First-principles data

| compound | system | method | remark | result |
|---|---|---|---|---|
| oxygen interstitial (O_i) in amorphous In-Ga oxide with In:Ga = 2:1 | charge -2, as an oxide ion, with O bonded to Ga at 1.85 Å, In at 2.10 Å, In at 2.14 Å | r²SCAN | a learned potential made the glass | highest harmonic wavenumber of the defect's atoms, with the host held 679 cm-1; Bader charge of that O -1.31 e |
| amorphous In-Ga oxide (In:Ga = 1:2) | O atom (bonded to 1 In and 2 Ga; 3.22 Å from the defect) at interstitial H (charge -1; as a hydroxyl; nearest metals Ga at 2.5 Å, Ga at 2.6 Å, In at 2.7 Å, In at 3.2 Å and Ga at 3.2 Å) | r²SCAN | not checked against measurements; a learned potential made the glass; metals trap two of the electrons, and in HSE06 such forms are almost never as stable as charge +1; without the cell's charged background, about 0.2 eV higher per unit of positive charge; with the core hole its sign may differ | initial-state O 1s binding-energy shift (relative to its element's mean in the defect-free film) -0.29 eV; initial-state O 1s binding-energy shift (relative to the same atom without the defect) 0.05 eV |
| m-HfO2 | Y_Hf–Nb_Hf, charge -1, spin 1/2, about C1 symmetry, nucleus: O with 1 Nb at 2.02 Å and 2 Hf at 2.07 to 2.12 Å, 2.02 Å from the atom with the most spin | r²SCAN on HSE06 geometries | in a test radical the isotropic part was over 25% off the all-electron value | isotropic ¹⁷O hyperfine coupling a -0.17 MHz; axial ¹⁷O hyperfine coupling b (A∥ = a + 2b) -3.55 MHz |
| GaF3(01-12) with one added GaF3 unit | ligand transfer F* + Hacac → acac* + HF, which hands acac to the added Ga atom (originally bonded to 6 F), 2.01 nm² cell | transition-state theory on RPBE//r²SCAN+rVV10 | r2SCAN+rVV10 missed its lab check on barriers; a bond has opened before the start, over an unknown barrier; a higher saddle may lie on the way; the barrier may be largely the molecule's release from another site | log10 of the rate constant of crossing the barrier in s⁻¹ (from the adsorbed state, 150 °C) 3.9; log10 of the rate constant of crossing the barrier in s⁻¹ (from the adsorbed state, 250 °C) 5.6; log10 of the rate constant of crossing the barrier in s⁻¹ (from the adsorbed state, 350 °C) 6.8 |
| α-cristobalite SiO2(101) surface with 4.9 single silanol groups per nm² | band of the rock of CH3 bonded to Si (mixed with the antisymmetric Si-C stretch of CH3 bonded to Si; the 2nd highest in wavenumber of 3 such; 2 modes per cell) at the reacting site before the step O-SiMe3* + InMe3 → O-InMe2* + SiMe4 (earlier: SiMe3(NMe2) binds at O-H and loses NMe2 as HNMe2), 1.6 nm² cell | r²SCAN+rVV10 | such values missed their lab check in r2SCAN+rVV10 | harmonic wavenumber of the band's lowest mode 758 cm-1; harmonic wavenumber of the band's highest mode 767 cm-1 |
| gas-phase dissociation YEt2(NH2)⁺ (rearranged) → YEt2⁺ + NH2 | - | ωB97M-V//ωB97X-D3(BJ) | not checked against measurements | dissociation energy at 0 K 2.39 eV |
| H2O adsorbed on Al/Co-terminated CoAl(110) precovered with 13.2 O per nm² | 0.91 nm² cell | RPBE//rev-vdW-DF2 | the same calculation in rev-vdW-DF2 missed its lab check on clean surfaces; the surface itself rearranges; the layer rearranges into a higher form than its reference, and a lower one may exist; may include a further rebuilding of the surface | adsorption energy (negative if bound) -0.63 eV; change in adsorption energy from the clean surface (positive if weaker) -0.51 eV |
| (10-10) face of GaN with no preadsorbed species | etch step *GaBr + HBr(g) → *GaBr-Br + H (on 1 N), where Br is shared with Ga (HBr splitting its H-Br bond; once the site has reacted with 1 HBr), 0.99 nm² cell | r²SCAN+rVV10 | the molecule first splits at other atoms; the saddle may be that of another motion | zero-point correction to the activation barrier (from an intermediate) -0.01 eV; zero-point correction to the transition-state energy (relative to the separated reactants) 0.03 eV |